{"compound": "InGaZnO4", "space_group": "P2/m, #10", "system": "indium-site tungsten paired with the indium vacancy, Ga and Zn ordered in rows, charge +2, spin 1, on the In site with 6 O at a mean 2.19 Å and the In site with 6 O at a mean 2.19 Å, about C2 symmetry, nucleus: Zn with 5 O at 1.95 to 2.18 Å, 2.04 Å from the atom with the most spin, mean of 2 alike", "method": "DFT-HSE06", "⁶⁷Zn quadrupolar coupling constant C_Q [MHz]": 8.88, "nuclear quadrupole coupling asymmetry η": 0.43, "atomic spin population (Voronoi partitioning) [electrons]": 0.011, "net s-electron spin within the atom's projector augmented-wave sphere [electrons]": -0.005, "PAW-sphere p spin population of the atom [electrons]": -0.004, "d-orbital spin population in the atom's PAW sphere [electrons]": 0.019}
{"compound": "surface step SiHOC(CH3)(CHC(CH3)(O))* → acac* + SiH* on the Co/Si-terminated CoSi(100) surface", "system": "acac: acetylacetonate", "method": "rev-vdW-DF2", "remark": "not checked against measurements", "surface reaction energy ΔE, each adsorbate in its own cell [eV]": 0.42}
{"compound": "bare Ru(0001)", "system": "(2,4-dimethylpentadienyl)(ethylcyclopentadienyl)ruthenium adsorbed on a full inhibitor layer of butanethiol (bound by BuSH → C4H9S* + ½ H2; 5.7 per nm²), 1.57 nm² cell", "method": "rev-vdW-DF2//r2SCAN+rVV10", "remark": "not checked against measurements", "adsorption energy of the intact molecule, negative when bound [eV]": -0.44}
{"compound": "O interstitial in amorphous In2O3", "system": "at a site where it rests at charge 0 as a peroxide ion, with O bonded to In at 2.12 Å, In at 2.20 Å, and O bonded to In at 2.17 Å, In at 2.21 Å, Fermi level at the conduction band minimum, against ½O2", "method": "HISS", "remark": "a learned potential made the glass; not checked against measurements, and a related check on crystals missed; one site in one model", "energy required to form the defect in charge state 0 [eV]": 0.92, "energy required to form the defect in charge state -2 [eV]": -0.33}
{"compound": "homogeneous gas-phase silylation step TiI4 + SiH2Cl2 → Ti(SiHCl2)I3 + HI", "method": "ωB97X-D3(BJ)", "molar reaction entropy Δ_rS at T = 298 K and p = 1 bar [J/(mol K)]": -0.1, "zero-point energy correction to the reaction enthalpy [kJ/mol]": -8.0}
{"compound": "SiH3 on Ti5Si3(0001) with mixed Si/Ti termination", "system": "1.44 nm² cell", "method": "r2SCAN+rVV10//rev-vdW-DF2", "remark": "not checked against measurements; the surface itself rearranges; run without spin, with rev-vdW-DF2's change with spin added", "average formation energy per adsorbed species at 6.9 per square nanometre, relative to SiH4 and H2 in the gas phase [eV]": -0.85, "average formation energy per adsorbed species at 8.3 per square nanometre, relative to SiH4 and H2 in the gas phase [eV]": -0.54}
{"compound": "c-Si", "system": "substitutional arsenic impurity paired with a substitutional platinum impurity, charge 0, spin 1/2, about Cs symmetry, nucleus: Si with 4 Si at 2.35 to 2.39 Å, 3.79 Å from the atom with the most spin, mean of 2 alike", "method": "r2SCAN on HSE06 geometries", "remark": "the isotropic part lacks core polarization", "isotropic hyperfine interaction with the ²⁹Si nucleus [MHz]": -25.8, "anisotropic part b of the silicon-29 hyperfine interaction (where A∥ = a + 2b) [MHz]": -2.91}
{"compound": "polar orthorhombic HfO2", "space_group": "Pca2_1, #29", "system": "hafnium-site tantalum, net spin 1 μB at charge -4 and 0 μB at charge -5", "method": "DD-r2SCAN", "remark": "an unsure charge correction; such barriers missed their lab check, and real ones can be far lower", "electron capture barrier E_b (classical, CCD, initial charge state q = -4) [eV]": 0.01, "nonradiative electron capture barrier in the Marcus approximation, charge state -4 before capture [eV]": 0.01}
{"compound": "zinc-blende GaAs", "space_group": "F-43m", "system": "O on As's site, charge 0, spin 1/2, about C3v symmetry, nucleus: Ga with 4 As at 2.45 to 2.46 Å, 4.05 Å from the atom with the most spin, mean of 3 alike", "method": "PBEsol on HSE06 geometries", "remark": "this charge is never the stable one", "atomic spin population (Voronoi partitioning) [electrons]": 0.022}
{"compound": "rutile TiO2", "system": "(101) film strained 25% of the way to the lattice of RhO2, space group P21/c, the ideal rutile cell's axes", "method": "PBEsol on r2SCAN+rVV10 geometries", "remark": "not checked against measurements", "avg. Ti Born effective charge (BEC, aa component) [e]": 6.35, "⟨Z*_bb⟩ of Ti [e]": 6.28, "mean Born effective charge Z*_cc of Ti [e]": 7.64, "avg. O Born effective charge (BEC, aa component) [e]": -3.17, "⟨Z*_bb⟩ of O [e]": -3.14, "mean Born effective charge Z*_cc of O [e]": -3.82}
{"compound": "single Co adatom on a single pseudomorphic layer of Ru on Ta(110)", "method": "transition-state theory on r2SCAN+rVV10", "remark": "not checked against measurements; it's partly embedded in the top layer; functionals disagree on its spin; the slab's magnetism may be an artefact; the clean slab's structure differs between functionals; the added element's arrangement is assumed; the prefactor is assumed, and may be tenfold off", "k_hop per path along the easiest direction (T = 25 °C) [s⁻¹]": 540, "k_hop per path along the easiest direction (T = 100 °C) [s⁻¹]": 72000, "k_hop per path along the easiest direction (T = 250 °C) [s⁻¹]": 2e+07, "k_hop per path along the easiest direction (T = 400 °C) [s⁻¹]": 4.9e+08}
{"compound": "gaseous GeH2Cl2⁺", "system": "doublet, cation of: dichlorogermane", "method": "ωB97X-D3(BJ)", "Ge–H distance (center to ligand) [Å]": 1.511, "Ge–Cl distance (center to ligand) [Å]": 2.191, "Cl–Ge–Cl valence angle [deg]": 74, "angle between the Ge–Cl and Ge–H bonds [deg]": 111, "H–Ge–H valence angle [deg]": 127}